{"compound": "monoclinic ZrO2", "system": "Ca-N pair (CaZr–NO), charge +2, spin 1/2, on the O site with 3 Zr at a mean 2.09 Å, about C1 symmetry, nucleus: O with 4 Zr at 2.11 to 2.29 Å, 2.56 Å from the atom with the most spin", "method": "HSE06", "integrated p spin density inside the atomic PAW sphere [electrons]": 0.012}
{"compound": "SnO2(110) (rutile), hydroxylated, with 4.7 terminal OH/nm² and 4.7 bridging OH/nm²", "system": "O atom (in CH4InO; bonded to H and In; accepting 2 H bonds from O) of the adsorbed product of the step O-InMe2* + H2O → O-InMe(OH)* + CH4 (earlier: InMe3 binds at O-H and loses Me as CH4), θ = 0.78 nm⁻²", "method": "r²SCAN ΔSCF on r²SCAN+rVV10 geometries", "remark": "not checked against measurements; the product may have lower forms", "ΔEB(O 1s) relative to O bound to 2 H in H2O(g) [eV]": -2.56, "initial-state O 1s chemical shift referenced to O bonded to 2 H atoms in the free H2O molecule [eV]": 0.46, "final-state contribution to the O 1s core-level shift relative to O bonded to 2 H in gas-phase H2O [eV]": -3.02}
{"compound": "(101)-oriented alpha-cristobalite SiO2 with 4.9 Q3 Si-OH surface sites per nm²", "system": "band of the Ru-C stretch of CH bonded to two C and Ru (2 modes per cell) at the reacting site before the step O-Ru(EtCp)* + N2H4 → O-Ru(NHNH2)* + EtCpH (earlier: Ru(EtCp)(dmpd) binds at O-H and loses dmpd as Hdmpd; dmpd = 2,4-dimethylpentadienyl), in-plane cell area of 1.6 nm²", "method": "PBEsol", "remark": "not checked against measurements; another conformer than in r2SCAN+rVV10; less sure, as it couples to atoms that were held", "infrared band strength per cell for out-of-plane polarisation [km/mol]": 5.6}
{"compound": "(Gd + F)-doped rutile TiO2 (16-f.u. cell, 1 Ti replaced with Gd, 1 O replaced with F)", "system": "Cm symmetry, lowest in energy of the configurations tested, zero-stress cell, axes as in ideal rutile (a ≤ b), single domain at constant strain and 0 K", "method": "r²SCAN+rVV10 with PBEsol's Born charges and ε∞", "remark": "this method missed its lab check; the rutile cell can't hold a distortion that may lower it; the cell is polar, so this may be a frozen ferroelectric's response; undoped rutile TiO2 comes out much too soft", "mean static dielectric constant ε0": 147, "a-axis static dielectric constant": 113, "static κ along the b axis": 113, "static relative permittivity along the c axis": 216}
{"compound": "Mo_5/h-La2O3(0001) (bare)", "system": "lowest in energy among the heaped or upright isomers", "method": "r²SCAN+rVV10", "minimum Mo–Mo distance within the cluster [Å]": 2.13, "shortest distance to a surface O atom [Å]": 2.05, "cluster charge by Bader (QTAIM) partitioning [e]": 0.34, "Hirshfeld net spin population N↑ − N↓ of the cluster [μB]": 0.2, "adhesion energy from a single-point free-cluster reference at the supported geometry (positive if bound) [eV]": 6.18}
{"compound": "monoclinic HfO2", "space_group": "P21/c", "system": "F on O's site next to Lu on Hf's site, on the O site with 3 Hf neighbours at a mean 2.08 Å, net spin 1 μB at charge +1 and 0 μB at charge 0", "method": "DD-r²SCAN", "remark": "the host itself traps this carrier about as well", "(1+/0) thermodynamic transition level above the valence band edge [eV]": 0.71, "(1+/0) thermodynamic transition level below the conduction band edge [eV]": 5.87}
{"compound": "θ-Al2O3", "system": "Ga-vacancy pair (GaAl–VO), charge +1, spin 1/2, on the Al site with 4 O at a mean 1.77 Å and the O site with 3 Al at a mean 1.83 Å, about Cs symmetry, nucleus: Ga with 3 O at 1.83 to 1.87 Å, part of the defect and with the most spin", "method": "PBEsol on HSE06 geometries", "remark": "this charge is never the stable one; the isotropic part lacks core polarization", "isotropic hf interaction constant a of ⁶⁹Ga [MHz]": 2172, "dipolar hyperfine coupling T(⁶⁹Ga) (A∥ = A_iso + 2T) [MHz]": 79.5}
{"compound": "amorphous In-Ga-Zn oxide (In:Ga:Zn = 1:4:1)", "system": "10 O atoms (those within 4 Å of the defect) at an O vacancy holding one H (charge +1; as H on metal; the missing O was bonded to 2 Ga and 1 Zn; nearest metals Zn at 1.6 Å, Ga at 1.7 Å, Ga at 3.1 Å, Ga at 3.1 Å and Ga at 3.3 Å)", "method": "r2SCAN", "remark": "not checked against measurements; a learned potential made the glass; without the cell's charged background, about 0.2 eV higher per unit of positive charge", "average initial-state O 1s core-level binding energy shift relative to the same atoms in the defect-free structure [eV]": -0.30}
{"compound": "4H-SiC(000-1) (top C atoms each bonded to one H) after replacing 3.1 H/nm² with Br", "system": "reaction H(surface) + 1/2 Br2(g) → Br(surface) + 1/2 H2(g), surface area of 0.98 nm² per cell", "method": "r²SCAN+rVV10", "remark": "this method missed its lab check on metals; on the hexagonally stacked one of this polytype's two terraces", "coverage-averaged reaction energy, 0 → this coverage [eV]": -0.02}
{"compound": "bixbyite Dy2O3", "system": "Au interstitial (Au(i))", "method": "HSE06", "minimum Au–O interatomic distance in charge state +4 [Å]": 2.03, "minimum Au–O interatomic distance in charge state +3 [Å]": 2.03, "minimum Au–O interatomic distance in charge state +1 [Å]": 1.99, "minimum Au–O interatomic distance in charge state -1 [Å]": 2.40}
{"compound": "a free-standing (101) film of 8 cation layers cut from polar orthorhombic (Pca21) Hf0.5Zr0.5O2", "system": "polar axis c, Hf and Zr in alternate planes, at +1.5% biaxial strain, with 1 × (OH⁻ added on the positive face and H⁺ added on the negative face) per 38 Å² cell", "method": "r²SCAN+rVV10", "remark": "not checked against measurements", "mean Bader charge of the cations in cation layer 1 from the face the polarization points toward [e]": 2.63, "mean Bader charge of the cations in cation layer 2 from the face the polarization points toward [e]": 2.64, "mean Bader charge of the cations in cation layer 3 from the face the polarization points toward [e]": 2.67, "mean Bader charge of the cations in cation layer 4 from the face the polarization points toward [e]": 2.67, "mean Bader charge of the cations in cation layer 5 from the face the polarization points toward [e]": 2.68, "mean Bader charge of the cations in cation layer 6 from the face the polarization points toward [e]": 2.67}
{"compound": "hexagonal ZrB2", "space_group": "P6/mmm, hexagonal", "system": "Be interstitial (Be(i))", "method": "PBEsol on r²SCAN geometries", "remark": "not checked against measurements; may not be converged with the cell's size; it pushes an atom of B off its site", "dissolution energy of Be, referenced to bulk Be [eV]": 5.84}
{"compound": "second transition state for In–N bond cleavage by aqueous F⁻ in the InN cluster model InCl2(H2O)-NHIn(OH)2(H2O)", "system": "3 further explicit waters, etchant at 1 mol/L, a path on which the metal first binds the new group; at this point: In-N breaks", "method": "ωB97M-V/SMD//B3LYP-D4", "In-N WBO (bond to leaving group)": 0.10, "IAO charge on the central In atom [e]": 1.32, "IAO charge on the leaving N [e]": -1.03}
{"compound": "Sb_Si at a Si dangling-bond site backed by three Si atoms near the Si(001)/Si2N2O interface", "system": "1.0 angstroms inside the silicon from interface 2", "method": "HISS", "remark": "one site in one model; not checked against measurements", "passivation reaction energy (negative if exothermic) exchanging atoms with rhombohedral Sb and Si (Fermi level at mid-gap of Si) [eV]": -1.07}
{"compound": "thermal atomic layer deposition of nickel on Ni(111) from bis(cyclopentadienyl)nickel and then HCOOH", "system": "doses: 10 Pa for 2 s then 100 Pa for 10 s, with 5 s purges", "method": "a mean-field microkinetic model on r²SCAN+rVV10//rev-vdW-DF2 (worse than guessing on published processes)", "remark": "this model missed its lab check; the model has no sink for the precursor's carbon, so any that stays limits growth; no growth of Ni, with solid C favoured; that may be false, as this functional puts deposition too far uphill", "net areal density of Ni atoms added per cycle at 100 °C [atoms/nm²]": 0.00}
{"compound": "single S-for-Mo substitution 0.1 Å deep in the Mo/Si-terminated (110) slab of tetragonal MoSi2", "system": "sulfur relaxes away from the ideal site", "method": "RPBE on rescaled rev-vdW-DF2 geometries", "remark": "the same calculation in rev-vdW-DF2 missed its lab check on pure metals; metastable, as the impurity lies over 1 eV lower away from the site", "incorporation energy of S in place of Mo (vs. gaseous H2S less H2 for S, crystalline Mo for the removed atom) [eV]": 0.77, "segregation energy relative to the equivalent site 4.6 Å below the surface (negative if this site is favored) [eV]": -4.52}
{"compound": "wurtzite GaN", "space_group": "P63mc, hexagonal", "system": "Mn-Sn pair (MnGa–SnGa), charge 0, spin 5/2, about C1 symmetry, nucleus: Mn with 4 N at 2.05 to 2.09 Å, part of the defect and with the most spin", "method": "DD-PBE0 on HSE06 geometries", "remark": "transition-metal guests' couplings missed their lab check; the orbital term is left out, and may be large", "A_iso(⁵⁵Mn) [MHz]": -102, "axial hyperfine constant b(⁵⁵Mn) (A∥ = A_iso + 2b) [MHz]": -0.61}
{"compound": "reactant complex (RC) of the protolysis HfFI3(g) + HF(g) → HfF2I2(g) + HI(g)", "system": "multiplicity: singlet", "method": "ωB97X-D3(BJ)", "molar entropy at 298 K and 1 bar referenced to the isolated reactants [J/(mol K)]": -122.2, "Hirshfeld charge of the first reactant fragment [e]": -0.11}
{"compound": "amorphous In-Ga oxide (In:Ga = 1:5)", "system": "O atom (bonded to 3 Ga; 2.38 Å from the defect) at an O vacancy holding two H (charge 0; as two H on metals; the missing O was bonded to 3 Ga; nearest metals Ga at 1.9 Å, Ga at 1.9 Å, Ga at 2.1 Å, Ga at 3.1 Å and Ga at 3.6 Å)", "method": "r2SCAN", "remark": "not checked against measurements; a learned potential made the glass; with the core hole its sign may differ", "O 1s BE shift (initial state only) vs. mean O BE of the defect-free film [eV]": 0.21, "O 1s binding energy shift in the initial-state approximation, relative to the same atom without the defect [eV]": -0.01}
{"compound": "pristine AlN (10-10) facet", "system": "surface Al atom (bonded to 3 N, and to Cl of the adsorbate; 0.1 Å below the adsorbate-free surface's top heavy atom) beside reacted SiHCl3 (split into Cl2HSi (on Al and N) and Cl (on Al)), θ = 1.08 nm⁻²", "method": "HSE06 ΔSCF on r²SCAN+rVV10 geometries", "remark": "its lab check passed, but had no case like this; its calibration, in a metal, may not carry over; other products may be lower", "Al 2p3/2 BE (vs. E_vac of the adsorbate-free surface, one-point calibration to experiment) [eV]": 77.91}
{"compound": "gaseous WOCl4(NCMe)", "system": "name: (acetonitrile)tetrachlorooxotungsten", "method": "binary-encounter-Bethe (BEB) theory on G0W0 levels//ωB97X-D3(BJ)", "remark": "not checked against measurements", "kiz (Maxwellian, Te = 2 eV) [m³/s]": 5.3e-16, "kiz (Maxwellian, Te = 3 eV) [m³/s]": 4.9e-15, "kiz (Maxwellian, Te = 5 eV) [m³/s]": 3.5e-14, "kiz (Maxwellian, Te = 10 eV) [m³/s]": 1.8e-13}
{"compound": "AlHI2(ads) → AlI2(ads) + H(ads) on Al-terminated NiAl(100)", "method": "harmonic transition-state theory on r²SCAN+rVV10//rev-vdW-DF2", "remark": "the same calculation in rev-vdW-DF2 missed its lab check on barriers; an adsorbate has partly split", "log10 of the site-normalized backward rate constant in s⁻¹ at unit coverages, 300 °C": 8.7}
{"compound": "ZB GaAs", "system": "Bi incorporated on the Ga sublattice (BiGa), net spin moment: 1 μB for charge +1, 0 μB for charge 0", "method": "HSE06", "(1+/0) thermodynamic transition level above the valence band edge [eV]": 0.77, "(1+/0) thermodynamic transition level below the conduction band edge [eV]": 0.57}
{"compound": "a-InGaO (In:Ga = 1:2)", "system": "Ga atom (bonded to 4 O; 2.98 Å from the defect) at an O vacancy holding one H (charge +1; as H on metal; the missing O was bonded to 2 In and 1 Ga; nearest metals Ga at 1.9 Å, In at 2.7 Å, Ga at 3.0 Å, Ga at 3.2 Å and In at 3.2 Å)", "method": "r2SCAN", "remark": "such values missed their lab check; a learned potential made the glass", "⁷¹Ga quadrupole coupling constant (C_Q) [MHz]": 23.8, "ηQ": 0.45}
{"compound": "reaction Ru(acac)3* → Ru(acac)2* + acac* on Al-terminated RuAl(100) precovered with 11.2 H per nm²", "system": "1.61 nm² cell, acac: acetylacetonate", "method": "optB88-vdW//rev-vdW-DF2", "remark": "the same calculation in rev-vdW-DF2 missed its lab check on clean surfaces' barriers; the clean surface's value is doubtful", "transition-state destabilisation relative to the clean surface, both energies referenced to the gas (positive = less stable) [eV]": -1.49}
{"compound": "short-circuited W(110)/Pca2_1-Hf0.5Zr0.5O2(001)/W(110) heterostructure", "system": "8 cation planes thick, ordered alloy, bcc W strained to fit the film, abrupt single-domain model, polarization relative to cubic fluorite, Pt replacing the metal in the top electrode's first plane, P pointing toward the top interface", "method": "TASK on r²SCAN+rVV10 geometries", "remark": "not checked against measurements; an electrode reconstructed", "out-of-plane electric field in the film (negative when opposite to the polarization) [MV/cm]": 8.5}
{"compound": "a Si dangling bond (backed by three N) with added F near the interface of Si3N4 on the polar faces of Al0.25Ga0.75N", "system": "1.0 Å into the amorphous Si3N4 from interface 2, the N face, (000-1), of Al0.25Ga0.75N against Si3N4", "method": "r2SCAN", "remark": "one site in one model; the site was built around H, so may be tight; a lower structure may be missing; not checked against measurements", "dissociation energy for release of a free F atom, defect charge q = 0 in both initial and final states [eV]": 6.76, "F binding energy relative to the gas-phase atom (positive when bound, EF midway between the VBM and CBM of Al0.25Ga0.75N) [eV]": 5.67, "F binding energy Eb (free-atom reference, positive if bound, EF at the Al0.25Ga0.75N CBM) [eV]": 6.76}
{"compound": "Si(100)-(2×1):Cl with one Cl per dimer atom", "system": "etch step (*Si)2(*SiCl)SiCl → the surface without it + SiCl2(g) (SiCl2 leaving, with its neighbour's Cl; doped with P; P in place of a subsurface Si, two bonds from the site), simulation cell of 1.18 nm²", "method": "r²SCAN+rVV10", "remark": "for the first to leave a perfect terrace; for very heavy doping, and the dopant's effect is uncertain by about 0.1 eV", "outward dipole difference per cell, μ_final − μ_initial, between the surfaces after and before the step, with any gaseous product desorbed [e Å]": -0.07}
{"compound": "a-InZnO (In:Zn = 1:5)", "system": "O atom (of a hydroxyl; neighbours Zn at 1.93 Å (which has 4 O), Zn at 1.97 Å (4 O); H at 0.982 Å; 0.98 Å from the defect) at interstitial H (charge +1; as a hydroxyl; nearest metals Zn at 2.4 Å, Zn at 2.6 Å, Zn at 2.6 Å, Zn at 2.8 Å and Zn at 2.9 Å)", "method": "LAK on r²SCAN geometries", "remark": "such values missed their lab check; a learned potential made the glass; includes a lasting rearrangement of the glass; the sign means little, as η is near 1", "¹⁷O quadrupole coupling constant (C_Q) [MHz]": -5.59, "ηQ": 1}
{"compound": "organosilicate glass (SiCOH) with one methyl group to each Si (modelled as Si22C22O33H66)", "system": "reaction Si-O + H2S → Si-SH + H-O of one molecule with one Si-O bond, at one 1.63 Å bond picked for a low transition state, with the attacked Si bonded to 3 O and 1 C, and the leaving O to 2 Si at an angle of 132° to the bond, in the product", "method": "r²SCAN+rVV10", "remark": "the glass is a bond-switching model", "q_Bader(attacked Si) [e]": 3.01, "Bader charge on the leaving O atom [e]": -1.48, "AIM charge on the sulfur atom from the reactant molecule [e]": -0.78, "AIM charge on the hydrogen atom being transferred [e]": 0.67}
{"compound": "bixbyite In2O3", "space_group": "Ia-3, cubic", "system": "Sn-Zn pair (SnIn–ZnIn), charge +1, spin 1/2, on the In site with 6 O at a mean 2.19 Å and the In site with 6 O at a mean 2.19 Å, about C1 symmetry, nucleus: In with 6 O at 2.15 to 2.27 Å, 2.27 Å from the atom with the most spin", "method": "HSE06", "remark": "a lower, rearranged state exists", "CQ(¹¹⁵In) [MHz]": 171, "quadrupolar asymmetry parameter ηQ": 0.36, "Voronoi atomic spin population ρ [electrons]": -0.005, "s contribution to the site's PAW-sphere spin magnetisation [electrons]": -0.002, "integrated p spin density inside the atomic PAW sphere [electrons]": -0.004, "d-projected spin magnetization within the atom's PAW sphere [electrons]": -0.001}
{"compound": "W(CH3)Br4 + H → WBr4 + CH4 reaction with all species adsorbed on W(110)", "method": "harmonic transition-state theory on rev-vdW-DF2", "remark": "this method missed its lab check on barriers; the barrier may be far too high, as the path may not begin at the reactant's lowest pose; the path's real top is probably higher; only an estimate, as no saddle converged", "base-10 logarithm of the per-site forward rate constant in s⁻¹ at 200 °C and unit coverages": 5.4, "base-10 logarithm of the per-site forward rate constant in s⁻¹ at 300 °C and unit coverages": 6.9, "base-10 logarithm of the per-site forward rate constant in s⁻¹ at 400 °C and unit coverages": 7.8, "log10 of the site-normalized backward rate constant in s⁻¹ at unit coverages, 300 °C": 4.1}